With rev-vdW-DF2, we obtain for F(ads) on Mo(321) predosed with F to 7.2 atoms per nm² (lateral cell area: 1.11 nm²) a d(F_ads–Mo_surf), shortest of 2.12 angstrom.